Σ5(310) boundary in molybdenum where S occupies interstice 1, C occupies interstice 3 and a further C atom substitutes for the tight-site host atom
functional: PET-MAD (a learned potential)
grain boundary segregation energy per defect: -1.21 eV
excess volume per unit grain boundary area: 1.87 angstrom

W Σ3(112) GB with Si substituting for W at the tight site in a 2× supercell
functional: r2SCAN (our DFT code, relaxing)
grain boundary segregation energy per defect: -0.416 eV
specific grain-boundary energy: 0.547 J/m^2
excess volume per unit grain boundary area: 0.620 angstrom
area-specific resistance (ASR): 1.578 fΩ m²

Ru (11-24) grain boundary (structure 2) with S at interstitial site 1
functional: PET-MAD (a learned potential)
grain boundary segregation energy per defect: -1.55 eV
excess volume per unit grain boundary area: 0.575 angstrom

Σ5(310) grain boundary in Cu with C in hole 1 and C for its tight atom, in a 2-fold cell
functional: PET-MAD (a learned potential)
grain boundary segregation energy per defect: -0.213 eV
specific grain-boundary energy: 0.78 J/m^2
excess volume per unit grain boundary area: 0.533 angstrom

Ru (10-13) GB with V_Ru (tight site)
functional: PET-MAD (a learned potential, grain ang: 16, relaxed ang: 12)
grain boundary segregation energy per defect: -0.327 eV
specific grain-boundary energy: 2.01 J/m^2
excess volume per unit grain boundary area: 0.512 angstrom

(110) twist grain boundary (Σ = 3) of Cu with S inserted interstitially in cavity 1
functional: PET-MAD (a learned potential)
grain boundary segregation energy per defect: -0.433 eV
specific grain-boundary energy: 0.512 J/m^2
excess volume per unit grain boundary area: 0.856 angstrom

B-doped Co Σ11(113) GB (interstitial site 1 plus loose substitutional site)
functional: PET-OMATPES (a learned potential)
grain boundary segregation energy per defect: -1.13 eV
specific grain-boundary energy: -2.96 J/m^2
excess volume per unit grain boundary area: 1.04 angstrom

Σ13(510) Mo grain boundary with S at interstitial site 1
functional: PET-MAD (a learned potential)
grain boundary segregation energy per defect: -2.86 eV
specific grain-boundary energy: -0.126 J/m^2
excess volume per unit grain boundary area: 0.469 angstrom

(10-15) GB in Ru with C occupying interstitial sites 1 and 3 and O substituting for Ru at the compressed site
functional: PET-MAD (a learned potential, grain ang: 16, relaxed ang: 12)
grain boundary segregation energy per defect: -1.24 eV
specific grain-boundary energy: -0.114 J/m^2
excess volume per unit grain boundary area: 0.699 angstrom

C-decorated Σ11(113) boundary in Mo (interstitial position 1)
functional: PET-MAD (a learned potential)
grain boundary segregation energy per defect: -2.41 eV
specific grain-boundary energy: 0.599 J/m^2
excess volume per unit grain boundary area: 0.277 angstrom

a Σ9(114) grain boundary in Cu with O in hole 1 and O for its roomy atom
functional: PET-MAD (a learned potential, grain ang: 16, relaxed ang: 12)
grain boundary segregation energy per defect: -0.709 eV
specific grain-boundary energy: -0.17 J/m^2
excess volume per unit grain boundary area: 0.567 angstrom

Σ3(112) boundary in tungsten, modeled in a 2-fold cell, with B occupying interstitial void 1 and Si substituting for W at the compressed site
functional: r2SCAN (our DFT code, relaxing)
grain boundary segregation energy per defect: -0.843 eV
specific grain-boundary energy: -0.278 J/m^2
excess volume per unit grain boundary area: 0.907 angstrom

Σ19(116) grain boundary in Rh with H at interstitial site 1, S at interstitial site 3, substitutional H at the loose site and substitutional P at the tight site
functional: r2SCAN
grain boundary segregation energy per defect: -0.689 eV
specific grain-boundary energy: 0.468 J/m^2
excess volume per unit grain boundary area: 0.997 angstrom

Mo Σ5(210) GB with a vacancy at its large-volume site
functional: PET-MAD (a learned potential)
grain boundary segregation energy per defect: -2.64 eV
specific grain-boundary energy: 1.95 J/m^2
excess volume per unit grain boundary area: 0.196 angstrom

Ru (21-30) GB with O at interstitial site 1 and at the large- and small-volume substitutional sites
functional: PET-MAD (a learned potential)
grain boundary segregation energy per defect: -1.38 eV
specific grain-boundary energy: -0.671 J/m^2
excess volume per unit grain boundary area: 1.06 angstrom

Ir Σ7(123) GB + S_i (site 1) + S_i (site 2)
functional: PET-MAD (a learned potential)
grain boundary segregation energy per defect: -1.41 eV
excess volume per unit grain boundary area: 1.51 angstrom

(20-21) grain boundary in Ru with O at interstitial site 1, H at interstitial site 3 and substitutional Cl at the expanded site
functional: r2SCAN (our DFT code, relaxing)
grain boundary segregation energy per defect: -1.31 eV
excess volume per unit grain boundary area: 1.17 angstrom
area-specific resistance (ASR): 1.077 fΩ m²

Σ19 grain boundary on the (331) plane of rhodium with nitrogen in interstitial hole 1
functional: PET-MAD (a learned potential)
grain boundary segregation energy per defect: -0.715 eV
specific grain-boundary energy: 0.483 J/m^2
excess volume per unit grain boundary area: 0.575 angstrom

Σ3 twist (110) grain boundary in Cu, second form, with its roomy atom taken out and its tight atom taken out, in a 3-fold cell
functional: PET-MAD (a learned potential)
grain boundary segregation energy per defect: -0.35 eV
specific grain-boundary energy: 1.11 J/m^2
excess volume per unit grain boundary area: 0.343 angstrom

a (10-14) grain boundary in Ru, second form, with C in hole 1 and C in hole 2 and C in hole 3
functional: PET-MAD (a learned potential)
grain boundary segregation energy per defect: -0.626 eV
specific grain-boundary energy: 0.511 J/m^2
excess volume per unit grain boundary area: 0.746 angstrom

W Σ3(112) grain boundary with C at interstitial site 1 (2-fold supercell)
functional: PET-MAD (a learned potential)
grain boundary segregation energy per defect: -1.78 eV
excess volume per unit grain boundary area: 0.308 angstrom

Σ13(510) W grain boundary with F substituted at the tight site
functional: PET-MAD (a learned potential)
grain boundary segregation energy per defect: -2.92 eV
excess volume per unit grain boundary area: 0.708 angstrom

Σ = 5 (210) molybdenum grain boundary with oxygen segregated to both the spacious and the tight substitutional site
functional: PET-MAD (a learned potential)
grain boundary segregation energy per defect: -2.34 eV
specific grain-boundary energy: -1.43 J/m^2
excess volume per unit grain boundary area: 1.02 angstrom

Σ5(210) grain boundary in rhodium with sulfur segregated to interstitial site 1
functional: PET-MAD (a learned potential)
grain boundary segregation energy per defect: -2.04 eV
specific grain-boundary energy: -0.65 J/m^2
excess volume per unit grain boundary area: 0.829 angstrom

Ru GB (21-30) with interstitial impurities (O at site 1, S at site 2)
functional: PET-MAD (a learned potential)
grain boundary segregation energy per defect: -1.84 eV
specific grain-boundary energy: -0.422 J/m^2
excess volume per unit grain boundary area: 0.750 angstrom

second structural variant of the Σ9(114) boundary in cobalt with one fluorine atom in interstice 1 and another in interstice 3
functional: LDA (VASP)
grain boundary segregation energy per defect: -1.63 eV
specific grain-boundary energy: -0.833 J/m^2

a Σ3(111) grain boundary in Cu with B in hole 1
functional: PET-MAD (a learned potential)
grain boundary segregation energy per defect: -0.203 eV
specific grain-boundary energy: -0.561 J/m^2
excess volume per unit grain boundary area: 1.18 angstrom

2-fold supercell of a Σ3(111) iridium boundary with one H atom inserted in cavity 2 and another in cavity 3
functional: r2SCAN (our DFT code, relaxing)
grain boundary segregation energy per defect: -0.416 eV
specific grain-boundary energy: -0.874 J/m^2
excess volume per unit grain boundary area: 0.603 angstrom

Σ3(111) twin boundary in Ir with O occupying interstitial position 1
functional: PET-MAD (a learned potential)
grain boundary segregation energy per defect: -1.58 eV
excess volume per unit grain boundary area: 1.24 angstrom

Σ5(210) boundary in rhodium containing a roomy-site vacancy and silicon in interstice 1
functional: PET-MAD (a learned potential)
grain boundary segregation energy per defect: -0.891 eV
excess volume per unit grain boundary area: 1.70 angstrom

a Σ11(113) grain boundary in Co with N in hole 1 and Si for its tight atom, in a 2-fold cell
functional: PET-OMATPES (a learned potential)
grain boundary segregation energy per defect: -0.259 eV
specific grain-boundary energy: 0.188 J/m^2
excess volume per unit grain boundary area: 0.805 angstrom

Σ5(310) grain boundary in molybdenum with phosphorus segregated to interstitial site 1
functional: PET-MAD (a learned potential)
grain boundary segregation energy per defect: -2.11 eV
excess volume per unit grain boundary area: 0.766 angstrom